DFT results

PBEsol at r2SCAN's lattice gives a sulfur-on-zinc antisite defect (SZn) in cubic zinc(II) sulfide (q = +2, point group Cs) (remark: the structure may be metastable in r2SCAN; the ground state's spin is unsure; the defect has a further local mode, which wasn't calculated) a d(S–S) (shortest at the defect, 64-site supercell, one k-point) of 1.991 Å.